Simulation summary

| formula | symmetry | case | functional | formation energy [eV atom⁻¹] |
|---|---|---|---|---|
| strontium tin oxide (SrSnO) | P2_1/m | - | r2SCAN | -1.8 |
| Sn2SiTe6 | Cm | - | r2SCAN+rVV10 | 0.0 |
| indium carbide (In8C) | R-3m | - | r2SCAN | 0.3 |
| NbVO5 | Cc | - | r2SCAN | -2.7 |
| AcCoO3 | Pm-3m | - | r2SCAN+U | -2.5 |
| indium zirconium nitride (InZrN) | P3m1 | - | r2SCAN | -1.2 |
| Ir2AsO5 | Immm | - | r2SCAN+rVV10 | -0.9 |
| Hg2Mn4Sr2BaAs4 | I4/mmm | - | r2SCAN | -0.8 |
| ordered Ta0.5Nb0.5Os3 | P-6m2 | - | r2SCAN | -0.1 |
| ErZrSbO5 | Pbcn | - | r2SCAN+rVV10 | -3.2 |
| GaSi2Sb | P-42_1m | - | r2SCAN+rVV10 | 0.0 |
| nickel tungsten oxide (Ni2WO6) | P312 | - | r2SCAN+U | -1.4 |
| Fe2NbScSiP | P4/nmm | - | r2SCAN | -0.8 |
| Cu2RhO2F | P63/mmc | - | r2SCAN | -0.8 |
| Mo3GeAs4 | P-4n2 | - | r2SCAN+rVV10 | -0.1 |
| Ca2NiRh5B2 | P4/mbm | - | PBEsol | -0.4 |
| BaFe2TeO6 | Cmc21 | - | r2SCAN | -1.8 |
| manganese cobalt germanide (Mn3CoGe) | P2_13 | - | r2SCAN | -0.2 |
| titanium iridium oxide (TiIr2O7) | C2/c | - | r2SCAN+rVV10 | -1.5 |
| strontium lanthanum antimonide (Sr3La2Sb4) | Pc | - | HSE06 | -1.3 |
| sodium lanthanum gold arsenide (NaLaAu2As2) | Pnnm | - | r2SCAN+rVV10 | -0.8 |
| WSbO5 | P2_1 | - | r2SCAN+rVV10 | -2.0 |
| Fe2Ni2PdAs4 | P4/mmm | - | r2SCAN+rVV10 | -0.1 |
| zinc molybdenum oxide (Zn8Mo3O14) | P3 | spin-unpolarized | r2SCAN | -1.8 |